Relaxed structures from a DFT study of interstitial Mg at the threading screw (c-type) dislocation in AlN (P63mc)

They can include metastable forms and reference structures, such as a clean host or a free molecule. Learned potentials proposed many of the starting structures, and made any amorphous part.

The defect in the dipole's cell (Al336MgN336, charge -2), relaxed in r2SCAN:
673
Lattice="17.0646 -18.8737 2.4891 20.2065 18.8737 -2.4891 0 0 9.9566" pbc="T T T"
N 26.655 11.69 -1.4
N 17.402 11.657 -1.316
N 15.884 14.317 -1.299
N 20.481 11.683 -1.185
N 23.567 11.697 -1.217
N 18.941 14.392 -1.058
Al 14.237 9.893 -1.026
N 22.032 14.399 -1.015
Al 26.674 9.885 -0.862
Al 15.802 7.222 -0.825
Al 25.104 7.205 -0.751
Al 17.363 9.874 -0.758
Al 15.818 12.536 -0.813
Al 23.564 9.891 -0.68
Al 25.13 12.579 -0.654
N 20.472 17.099 -0.743
Al 17.344 4.502 -0.564
Al 23.561 4.487 -0.55
Al 18.903 7.182 -0.649
Al 22.008 7.185 -0.626
Al 20.463 9.879 -0.643
Al 18.917 12.574 -0.597
Al 20.45 4.491 -0.483
Al 22.022 12.581 -0.549
Al 17.361 15.265 -0.455
Al 20.472 15.27 -0.344
N 34.345 1.793 -0.18
N 4.911 4.505 -0.088
Al 26.488 -0.94 0.14
Al 1.797 0.881 0.133
Al 4.899 0.885 0.119
N 7.977 4.619 0.107
Al 14.108 -0.92 0.197
Al 35.943 0.871 0.198
N 9.333 2.081 0.187
Al 7.942 0.931 0.27
N 31.127 1.779 0.308
N 32.836 4.505 0.271
Al 32.782 0.841 0.392
N 9.597 7.211 0.4
Al 15.766 -3.581 0.493
Al 6.452 3.6 0.499
N 11.16 9.897 0.529
N 11.072 -4.5 0.616
N 29.795 -4.531 0.627
Al 29.589 -1.511 0.64
N 11.155 4.509 0.592
Al 11.061 1.507 0.681
N 29.714 4.529 0.693
Al 28.068 -3.839 0.831
Al 12.668 -3.526 0.833
Al 7.979 6.357 0.811
N 12.709 7.207 0.756
Al 26.597 -6.362 0.851
Al 9.446 3.78 0.893
N 28.185 7.207 0.885
N 14.266 9.896 0.876
N 12.869 1.966 1.039
Al 31.304 3.567 0.992
N 26.638 9.886 1.038
N 7.992 -4.482 1.078
N 28.083 1.878 1.057
N 26.576 4.543 1.094
N 14.277 4.556 1.094
N 15.817 7.206 1.075
N 25.068 7.21 1.145
N 17.38 9.873 1.139
N 15.858 12.55 1.078
Al 11.139 -6.286 1.196
N 31.399 -1.912 1.158
N 9.571 -1.734 1.248
Al 11.118 6.313 1.166
N 23.545 9.901 1.22
N 25.107 12.599 1.248
Al 9.578 -8.99 1.337
Al 29.754 -6.287 1.256
N 17.339 4.47 1.336
Al 29.776 6.294 1.3
N 18.903 7.17 1.25
N 21.991 7.182 1.275
Al 12.677 9.008 1.31
N 20.462 9.883 1.257
N 18.939 12.583 1.301
N 4.92 -4.473 1.373
N 20.434 4.468 1.418
N 23.524 4.481 1.352
N 22.019 12.597 1.35
N 17.429 15.287 1.439
Al 9.575 -3.616 1.533
N 25.061 1.783 1.509
Al 28.171 3.665 1.52
Al 28.225 8.985 1.48
Al 14.241 11.699 1.467
Al 8.027 -6.299 1.571
Al 31.376 -3.644 1.645
N 6.444 -1.772 1.554
Al 29.578 1.027 1.643
N 15.761 1.748 1.572
N 21.97 1.769 1.642
Al 12.701 3.688 1.559
Al 14.235 6.348 1.573
Al 26.648 6.32 1.635
Al 15.792 9.006 1.622
N 20.496 15.294 1.553
N 3.369 -1.77 1.705
N 34.399 -1.762 1.709
N 18.867 1.767 1.651
Al 25.107 8.99 1.726
Al 26.664 11.653 1.684
Al 17.335 6.294 1.809
Al 23.553 6.289 1.848
Al 18.907 8.973 1.805
Al 22.01 8.981 1.84
Al 17.372 11.66 1.764
Al 15.844 14.332 1.77
Al 6.482 -3.607 1.942
N 20.383 -0.927 1.947
N 23.437 -0.935 1.939
Al 15.768 3.608 1.909
Al 25.101 3.604 1.917
Al 20.448 6.283 1.905
Al 20.47 11.671 1.892
Al 23.57 11.681 1.862
N 17.283 -0.931 1.978
N 26.356 -0.923 1.98
N 1.799 0.923 2.034
N 4.905 0.932 2.025
Al 18.935 14.358 2.022
Al 3.374 -3.602 2.109
N 14.085 -0.976 2.117
N 29.127 -0.678 2.139
N 7.949 0.947 2.135
Al 26.622 0.895 2.111
N 35.945 0.927 2.096
Al 18.881 3.597 2.06
Al 21.994 3.594 2.061
Al 22.032 14.37 2.063
N 18.858 -3.617 2.243
N 21.965 -3.624 2.24
Al 7.89 -0.879 2.249
Al 10.676 -0.703 2.22
Al 14.132 0.948 2.185
Al 17.31 0.909 2.324
Al 20.427 0.907 2.338
Al 23.54 0.904 2.291
N 32.768 0.949 2.298
Al 20.507 17.062 2.332
N 18.863 -14.382 2.365
N 20.42 -6.305 2.425
N 15.747 -3.619 2.388
N 25.078 -3.636 2.358
Al 32.728 -0.959 2.423
Al 1.81 -0.912 2.42
Al 4.904 -0.909 2.367
Al 35.954 -0.919 2.438
N 10.977 1.015 2.449
N 6.473 3.625 2.405
N 15.738 -14.388 2.476
N 17.311 -11.696 2.541
N 20.421 -11.685 2.499
N 18.868 -8.997 2.527
N 21.974 -8.986 2.548
N 17.314 -6.304 2.493
N 23.535 -6.317 2.503
N 23.518 -11.649 2.609
N 15.766 -9.006 2.65
Al 18.849 -1.785 2.645
Al 21.931 -1.788 2.638
N 14.202 -11.681 2.728
N 25.096 -9.001 2.721
N 14.211 -6.339 2.702
N 12.64 -3.679 2.738
N 28.18 -3.727 2.672
Al 27.869 -1.861 2.71
Al 15.732 -1.769 2.723
Al 24.95 -1.79 2.717
Al 3.349 1.78 2.71
N 8.024 6.332 2.712
N 26.643 -6.338 2.751
Al 6.434 1.79 2.797
N 9.551 3.704 2.752
Al 17.309 -15.306 2.922
Al 20.417 -15.298 2.885
N 12.65 -8.99 2.908
Al 20.419 -4.485 2.891
Al 34.375 1.742 2.885
N 31.308 3.715 2.875
N 11.087 -11.671 3.028
Al 17.323 -4.483 2.962
Al 23.522 -4.492 2.95
Al 4.903 4.486 2.988
Al 14.199 -15.321 3.111
Al 18.871 -12.605 3.058
Al 21.967 -12.587 3.094
Al 20.423 -9.892 3.113
Al 18.878 -7.191 3.069
Al 21.972 -7.181 3.082
N 11.093 -6.301 3.097
Al 9.491 1.86 3.062
N 11.158 6.285 3.067
Al 15.768 -12.612 3.172
Al 17.33 -9.908 3.162
Al 23.513 -9.869 3.219
N 9.542 -8.984 3.236
Al 15.79 -7.211 3.204
N 29.799 -6.265 3.158
Al 14.243 -4.54 3.183
Al 26.615 -4.517 3.214
Al 7.974 4.531 3.238
N 29.739 6.319 3.2
N 12.712 8.978 3.21
Al 25.07 -7.196 3.252
Al 12.726 -1.958 3.323
Al 32.897 4.529 3.332
Al 12.671 -12.595 3.425
Al 14.231 -9.9 3.351
N 9.436 -3.72 3.401
Al 31.352 1.956 3.437
N 28.084 3.752 3.408
N 28.197 9 3.379
N 14.276 11.678 3.365
Al 26.638 -9.865 3.463
Al 12.685 -7.205 3.495
N 7.969 -6.325 3.471
N 31.458 -3.604 3.536
N 29.634 1.398 3.457
N 12.667 3.531 3.457
N 14.248 6.275 3.467
N 26.607 6.348 3.532
Al 9.566 7.206 3.47
N 15.813 8.974 3.52
Al 11.128 -9.897 3.647
Al 28.203 -7.165 3.556
N 25.087 9.003 3.624
Al 11.13 9.91 3.607
N 26.649 11.675 3.584
Al 11.109 -4.516 3.683
Al 29.782 -4.436 3.725
Al 11.073 4.508 3.689
N 17.348 6.265 3.708
N 23.536 6.278 3.749
N 18.923 8.958 3.704
N 22.01 8.977 3.741
N 17.408 11.642 3.658
N 15.922 14.3 3.654
N 10.97 -1.36 3.813
N 15.781 3.563 3.8
N 25.067 3.583 3.824
Al 29.755 4.511 3.767
N 20.448 6.265 3.804
Al 12.664 7.202 3.845
N 20.486 11.675 3.793
N 23.568 11.698 3.762
Al 9.575 -7.21 3.856
N 6.448 -3.572 3.851
N 18.966 14.371 3.921
N 3.367 -3.573 4.008
N 26.592 0.875 3.986
N 18.881 3.57 3.959
N 21.978 3.57 3.96
Al 28.217 7.203 3.958
Al 14.229 9.895 3.952
N 22.045 14.397 3.964
N 7.917 -0.86 4.094
Al 29.589 -0.493 4.075
N 14.122 0.867 4.099
Al 28.041 2.027 4.147
Al 14.197 4.494 4.148
Al 26.668 9.877 4.121
Al 7.981 -4.594 4.195
Al 9.297 -2.052 4.221
N 17.302 0.876 4.217
N 20.419 0.877 4.237
N 23.521 0.874 4.192
Al 26.613 4.582 4.203
Al 15.778 7.193 4.152
Al 25.091 7.218 4.229
Al 17.358 9.86 4.218
Al 15.83 12.527 4.153
N 20.533 17.097 4.234
N 1.841 -0.875 4.316
N 4.905 -0.873 4.265
N 36.063 -0.869 4.325
N 33.085 -0.82 4.313
Al 12.46 1.772 4.256
Al 18.893 7.175 4.328
Al 20.46 9.874 4.336
Al 23.56 9.894 4.299
Al 25.131 12.581 4.325
Al 17.314 4.492 4.412
Al 23.545 4.494 4.433
Al 22 7.185 4.354
Al 18.923 12.56 4.382
Al 22.024 12.58 4.431
Al 4.921 -4.504 4.452
N 18.875 -1.816 4.543
N 21.971 -1.817 4.538
Al 20.437 4.488 4.496
Al 17.393 15.241 4.515
N 15.798 -1.826 4.617
N 25.069 -1.815 4.615
N 28.152 -1.839 4.582
Al 31.525 -1.806 4.604
N 3.383 1.81 4.61
Al 15.706 1.804 4.593
Al 25.109 1.798 4.603
Al 20.488 15.267 4.631
Al 6.449 -1.806 4.693
N 6.52 1.812 4.698
Al 18.864 1.805 4.72
Al 21.989 1.801 4.716
N 17.312 -15.269 4.822
N 20.426 -15.264 4.785
N 20.43 -4.506 4.791
Al 3.376 -1.809 4.79
Al 34.523 -1.822 4.775
N 34.428 1.833 4.784
N 17.326 -4.512 4.86
N 23.55 -4.511 4.851
N 9.697 1.862 4.919
N 4.936 4.497 4.891
N 14.194 -15.271 5.006
N 18.876 -12.585 4.958
N 21.985 -12.571 4.995
N 20.433 -9.889 5.015
N 18.88 -7.202 4.969
N 21.99 -7.192 4.983
Al 20.43 -0.885 5.029
Al 23.527 -0.876 5.04
N 15.761 -12.585 5.072
N 17.328 -9.904 5.062
N 23.542 -9.874 5.118
N 15.788 -7.233 5.102
N 25.11 -7.199 5.148
N 14.268 -4.618 5.078
N 26.688 -4.502 5.103
Al 17.342 -0.882 5.051
Al 26.684 -0.895 5.051
Al 1.82 0.883 5.111
Al 4.937 0.882 5.108
N 8.054 4.519 5.128
Al 17.299 -17.103 5.234
N 14.214 -9.882 5.25
N 12.918 -2.079 5.154
Al 14.307 -0.926 5.226
Al 8.129 0.926 5.199
Al 35.982 0.875 5.176
N 32.884 4.584 5.234
N 12.66 -12.54 5.318
Al 18.886 -3.581 5.322
Al 21.989 -3.582 5.314
N 31.425 2.018 5.284
Al 18.867 -14.403 5.443
N 26.672 -9.881 5.362
N 12.655 -7.207 5.396
Al 25.095 -3.576 5.437
Al 32.897 0.902 5.379
N 9.608 7.197 5.368
N 11.098 -9.883 5.547
N 28.246 -7.19 5.452
Al 20.434 -6.28 5.504
Al 15.793 -3.597 5.454
Al 6.476 3.583 5.493
N 11.158 9.884 5.506
Al 15.763 -14.41 5.554
Al 17.328 -11.707 5.619
Al 20.423 -11.691 5.578
Al 18.881 -8.992 5.604
Al 21.976 -8.976 5.629
Al 17.341 -6.29 5.567
Al 23.538 -6.277 5.588
N 11.097 -4.504 5.581
N 29.834 -4.457 5.621
N 11.176 4.506 5.582
Al 23.512 -11.666 5.697
Al 15.797 -9.009 5.73
Al 28.207 -3.46 5.742
Al 11.195 -1.495 5.66
N 29.73 4.537 5.677
N 12.705 7.193 5.742
Al 14.237 -11.682 5.804
Al 25.084 -8.977 5.799
N 9.547 -7.197 5.756
Al 14.272 -6.351 5.795
Al 26.65 -6.273 5.814
Al 9.578 3.536 5.813
Al 8.018 6.301 5.782
Al 12.805 -3.773 5.868
N 28.184 7.225 5.859
N 14.266 9.88 5.852
Al 12.683 -8.999 5.986
N 9.389 -1.959 6.032
Al 29.694 1.332 5.98
N 27.952 2.026 5.984
Al 31.389 3.693 6.015
N 14.265 4.488 6.031
N 15.811 7.185 6.047
N 26.648 9.91 6.02
N 15.874 12.505 6.05
Al 11.127 -11.682 6.109
N 7.982 -4.549 6.098
N 26.575 4.588 6.099
N 25.065 7.229 6.126
N 17.383 9.853 6.115
Al 11.137 -6.304 6.162
Al 29.747 -6.242 6.222
N 12.682 1.745 6.197
Al 11.115 6.293 6.156
N 18.906 7.165 6.228
N 20.465 9.881 6.236
N 23.547 9.91 6.199
N 25.116 12.612 6.224
Al 9.58 -8.994 6.313
N 17.34 4.473 6.314
N 23.532 4.474 6.332
Al 29.776 6.313 6.269
N 21.994 7.181 6.254
Al 12.677 8.996 6.288
N 18.941 12.577 6.283
N 22.023 12.601 6.33
N 4.924 -4.469 6.351
N 20.44 4.466 6.396
Al 14.243 11.679 6.436
N 17.416 15.268 6.419
N 31.702 -1.914 6.462
N 25.093 1.742 6.508
N 15.81 1.775 6.497
Al 12.679 3.626 6.488
Al 14.23 6.305 6.526
Al 28.23 9.001 6.459
N 20.495 15.295 6.529
Al 8.022 -6.34 6.574
Al 9.556 -3.677 6.555
Al 31.425 -3.683 6.638
N 6.5 -1.743 6.588
N 18.887 1.768 6.622
N 21.99 1.763 6.619
Al 28.164 3.717 6.565
Al 26.645 6.353 6.626
Al 15.791 8.989 6.594
N 3.401 -1.767 6.691
N 34.595 -1.804 6.666
Al 25.111 9.009 6.707
Al 17.382 11.635 6.743
Al 26.686 11.688 6.662
Al 17.337 6.293 6.787
Al 23.559 6.288 6.826
Al 18.912 8.967 6.784
Al 22.015 8.982 6.818
Al 23.577 11.691 6.84
Al 15.876 14.257 6.768
Al 6.491 -3.603 6.921
N 20.431 -0.928 6.928
N 23.542 -0.936 6.931
Al 15.775 3.611 6.886
Al 25.116 3.592 6.888
Al 20.452 6.281 6.883
Al 20.475 11.671 6.872
N 26.758 -1.018 6.984
N 17.337 -0.931 6.955
Mg 30.238 -0.709 7.043
N 1.827 0.925 7.014
N 4.95 0.934 7.003
Al 18.888 3.598 7.035
Al 22.001 3.59 7.04
Al 18.935 14.359 6.998
Al 22.037 14.375 7.041
N 17.328 -17.062 7.135
Al 3.384 -3.599 7.091
N 14.302 -0.937 7.089
Al 26.722 0.901 7.099
N 35.98 0.921 7.084
N 8.157 0.98 7.12
N 18.879 -3.616 7.222
N 21.988 -3.624 7.213
Al 8.129 -0.943 7.192
Al 11.563 0.737 7.176
Al 14.357 0.89 7.197
N 18.878 -14.38 7.344
N 25.104 -3.643 7.329
Al 33.065 -0.95 7.339
Al 17.35 0.911 7.297
Al 20.446 0.906 7.316
Al 23.562 0.904 7.284
N 32.863 0.907 7.258
Al 20.494 17.058 7.318
N 20.431 -6.305 7.404
N 15.773 -3.621 7.359
N 11.287 -0.981 7.411
Al 1.849 -0.91 7.403
Al 4.951 -0.907 7.351
Al 36.05 -0.922 7.433
N 6.494 3.62 7.389
N 15.761 -14.37 7.454
N 17.321 -11.69 7.52
N 20.433 -11.688 7.479
N 18.876 -8.997 7.505
N 21.985 -8.993 7.528
N 17.325 -6.306 7.468
N 23.544 -6.312 7.486
N 23.543 -11.679 7.593
N 15.774 -8.996 7.63
Al 18.888 -1.785 7.626
Al 21.99 -1.789 7.611
Al 25.123 -1.783 7.641
N 14.219 -11.654 7.704
N 25.102 -9.006 7.694
N 14.228 -6.324 7.696
N 26.661 -6.346 7.701
N 12.7 -3.691 7.726
N 28.231 -3.681 7.669
Al 15.811 -1.785 7.744
Al 3.376 1.781 7.684
Al 6.506 1.771 7.732
N 9.606 3.686 7.718
N 8.035 6.339 7.675
Al 17.323 -15.301 7.899
Al 20.433 -15.298 7.862
N 12.653 -8.978 7.886
Al 17.339 -4.488 7.936
Al 20.436 -4.483 7.869
Al 23.54 -4.482 7.935
N 29.644 1.194 7.857
Al 34.393 1.754 7.869
N 31.321 3.669 7.911
Al 18.879 -12.603 8.037
N 11.095 -11.653 8.011
Al 18.885 -7.191 8.047
Al 12.757 -1.845 8.022
Al 4.914 4.477 7.969
Al 14.219 -15.293 8.078
Al 15.777 -12.599 8.149
Al 21.979 -12.596 8.074
Al 17.336 -9.903 8.142
Al 20.43 -9.894 8.092
Al 21.981 -7.184 8.06
N 11.097 -6.272 8.063
N 29.79 -6.304 8.124
Al 26.636 -4.526 8.138
N 11.162 6.303 8.058
Al 23.526 -9.886 8.194
N 9.546 -8.962 8.215
Al 15.801 -7.205 8.191
Al 25.083 -7.197 8.217
Al 14.273 -4.522 8.21
Al 8.001 4.543 8.167
N 29.738 6.31 8.168
N 12.717 8.984 8.188
Al 14.238 -9.882 8.332
Al 28.204 -1.957 8.281
Al 31.232 1.833 8.333
Al 9.514 1.965 8.309
Al 32.904 4.503 8.335
N 14.281 11.668 8.34
Al 12.695 -12.552 8.41
Al 26.638 -9.88 8.438
N 12.818 3.728 8.358
N 14.289 6.329 8.427
N 28.199 8.996 8.358
Al 12.688 -7.192 8.468
Al 28.196 -7.183 8.534
N 8.008 -6.265 8.469
N 31.484 -3.796 8.5
N 9.587 -3.515 8.454
N 28.143 3.644 8.45
N 26.625 6.321 8.519
Al 9.567 7.204 8.454
N 15.827 8.99 8.495
Al 11.129 -9.88 8.628
Al 11.143 4.519 8.648
N 25.095 9 8.603
Al 11.128 9.893 8.586
Al 11.181 -4.494 8.679
Al 29.79 -4.502 8.696
N 17.361 6.275 8.689
N 23.544 6.274 8.725
N 18.926 8.965 8.684
N 22.012 8.978 8.719
Al 9.592 -7.187 8.848
N 6.475 -3.557 8.812
N 29.899 -1.425 8.806
N 11.276 1.38 8.782
N 15.812 3.576 8.796
N 25.077 3.565 8.785
Al 29.771 4.51 8.756
N 20.455 6.267 8.782
Al 12.681 7.213 8.812
N 18.898 3.57 8.934
N 21.989 3.568 8.938
Al 28.222 7.197 8.942
N 3.379 -3.57 8.989
N 26.648 0.82 9.002
N 14.332 0.87 9.044
N 8.136 -0.859 9.107
Al 28.31 1.809 9.09
Al 14.277 4.598 9.146
Al 8.061 -4.484 9.152
Al 31.552 -2.042 9.242
N 4.954 -0.872 9.243
N 33.001 -0.894 9.207
N 17.354 0.876 9.196
N 20.435 0.875 9.216
N 23.534 0.87 9.179
Al 12.954 2.06 9.183
Al 26.643 4.525 9.166
Al 9.8 -1.763 9.271
N 1.841 -0.88 9.301
N 36.024 -0.887 9.33
Al 4.947 -4.491 9.428
N 24.991 -1.86 9.523
N 18.842 -1.816 9.525
N 21.936 -1.827 9.505
Al 6.552 -1.799 9.608
N 15.714 -1.811 9.645
N 3.352 1.81 9.583
N 6.442 1.828 9.628
Al 15.809 1.811 9.633
Al 25.144 1.793 9.566
Al 18.894 1.807 9.707
Al 22.002 1.801 9.698
N 17.322 -15.266 9.8
N 20.438 -15.263 9.762
N 17.297 -4.504 9.839
N 20.412 -4.508 9.769
N 23.523 -4.523 9.835
Al 3.399 -1.807 9.762
Al 34.46 -1.831 9.77
N 18.875 -12.582 9.937
N 18.866 -7.199 9.949
N 12.534 -1.855 9.88
N 14.204 -15.27 9.98
N 21.987 -12.579 9.974
N 17.318 -9.896 10.042
N 20.427 -9.891 9.993
N 21.976 -7.199 9.959
N 26.578 -4.666 10.033
Al 17.3 -0.881 10.04
Al 20.406 -0.888 10.004
Al 23.487 -0.895 9.994
N 15.761 -12.582 10.051
N 23.531 -9.888 10.091
N 15.761 -7.203 10.088
N 25.077 -7.247 10.117
N 14.185 -4.516 10.1
N 27.842 -2.157 10.09
Al 17.32 -17.097 10.212
N 14.207 -9.881 10.231
N 12.658 -12.557 10.309
N 26.666 -9.889 10.342
Al 18.868 -3.581 10.3
Al 21.971 -3.585 10.294
Al 18.875 -14.401 10.421
N 12.64 -7.197 10.366
N 28.229 -7.213 10.442
Al 25.078 -3.602 10.403
Al 15.768 -14.408 10.529
N 11.096 -9.882 10.526
Al 17.327 -6.283 10.55
Al 20.423 -6.281 10.481
Al 17.326 -11.702 10.597
Al 20.423 -11.694 10.555
Al 18.876 -8.99 10.583
Al 21.97 -8.981 10.604
Al 23.525 -6.291 10.558
Al 23.514 -11.674 10.666
Al 15.784 -8.994 10.709
N 9.549 -7.189 10.744
Al 14.234 -11.685 10.787
Al 25.068 -9.004 10.776
Al 14.23 -6.296 10.767
Al 12.679 -8.989 10.965
Al 11.125 -11.685 11.085
N 17.297 -17.069 12.114
